DFT results

Formula	Symmetry	System	Theory	Result
TaNbHf$_3$Mn	R3m	-	MACE-MPA-0 (machine-learned potential)	lowest zone-center optical phonon frequency (negative if imaginary) -42.63 cm^-1
SiSe$_2$ (silicon(IV) selenide)	Ibam	fixed SiS$_2$ cell	PET-MAD-S 1.6+D3(BJ) (machine-learned potential)	lowest zone-center optical phonon frequency (negative if imaginary) 68.67 cm^-1
TiSiC$_2$	P3m1	[0001] axis strained uniaxially by -1%	DFT-PBE	lowest zone-center optical phonon frequency (negative if imaginary) 99.51 cm^-1; ⟨ε$_∞$⟩ 12.54; isotropically averaged refractive index n(λ → ∞) 3.541
PtCu$_3$	Pm$\bar{3}$m	-	DFT-PBE	lowest zone-center optical phonon frequency (negative if imaginary) 132.9 cm^-1
Ga$_3$InP$_3$Sb	Pmm2	-	PET-OMAD-S (machine-learned potential)	lowest zone-center optical phonon frequency (negative if imaginary) 48.62 cm^-1
CuI (cuprous iodide)	P4/nmm	-	PBE+D3(BJ)	lowest zone-center optical phonon frequency (negative if imaginary) 33.10 cm^-1
AgInCl4	C2/m	-1.5% biaxial strain in the (100) plane	DFT (LDA)	lowest zone-center optical phonon frequency (negative if imaginary) 38.68 cm^-1
MoRu$_2$Al	Fm$\bar{3}$m	-	optB88-vdW	lowest zone-center optical phonon frequency (negative if imaginary) 135.8 cm^-1
WMoS4	-	sheet, -1% biaxial strain in its plane	GFN1-xTB (tight binding)	lowest zone-center optical phonon frequency (negative if imaginary) 119.2 cm^-1
CaPd5	P6/mmm	-1.6% biaxial strain in the (0001) plane	DFT-PBEsol	lowest zone-center optical phonon frequency (negative if imaginary) 43.18 cm^-1
Pd$_4$GeSi$_3$	Pm	-	PET-OMat-S (machine-learned potential)	lowest zone-center optical phonon frequency (negative if imaginary) 81.23 cm^-1
HgZnTe$_2$	R3m	-	Stillinger-Weber (force field)	lowest zone-center optical phonon frequency (negative if imaginary) 45.28 cm^-1